Simulation summary

Q: What does ωB97M-V/SMD//B3LYP-D4 give for the aqueous cleavage of the Si-Si bond of SiH(OH)-SiH2 in the ring SiH(OH)(SiH2)5 (a cluster model of amorphous silicon) by F⁻ (3 further explicit waters, etchant at 1 mol/L, associative path) (remark: this method missed its lab check)?
A: The E$_{el}$(reactant complex) − E$_{el}$(separated reactants) is -50.6 kJ mol⁻¹, the electronic energy of transition state 1 (silicon–fluorine bond formation) referenced to the infinitely separated reactants is -35.0 kJ mol⁻¹, the electronic energy ΔE of the first intermediate (an adduct) with the separated reactants as zero is -44.8 kJ mol⁻¹, the electronic energy of IM2 (bond cleaved, new group attached to the centre) with respect to the isolated reactants is -28.8 kJ mol⁻¹, the electronic energy of TS3 (H transfer) relative to the separated reactants is -18.6 kJ mol⁻¹ and the electronic energy of the product complex relative to the isolated reactants is -118.0 kJ mol⁻¹.

Q: What does r2SCAN+rVV10 give for single-layer ZrOF$_2$ with the NbOI$_2$-type structure (paraelectric phase, fully relaxed) (remark: not checked against measurements; it has no polar well)?
A: The total energy with respect to the polar structure is 0.0 meV per 8-atom cell.

Task: estimate the harmonic transition-state theory on r2SCAN+rVV10//rev-vdW-DF2 result for the elementary step MoCl$_4$* → MoCl$_3$* + Cl* on O-covered Mo(321) with 10.8 preadsorbed O atoms per nm² (slab area 1.11 × 10⁻¹⁴ cm² per cell) (remark: the same calculation in rev-vdW-DF2 missed its lab check on clean surfaces' barriers; the layer rearranges into a higher form than its reference, and a lower one may exist; may be too fast, as any rise to the separated fragments isn't counted).
Answer: log10 γ (reaction probability per gas-phase collision with the surface, no blocking by the layer, 300 °C) 0.0

Task: estimate the r2SCAN+rVV10 result for the reaction GeH2(g) + Cl* → GeH2Cl* (insertion in a surface bond) at a surface Si atom on (111)-oriented Si surface capped with Cl atoms (simulation box cross-sectional area: 1.15 nm2).
Answer: ZPE correction to the pre-reaction adsorption energy 0.06 eV and ZPE correction to the reaction energy, separated reactants to product 0.15 eV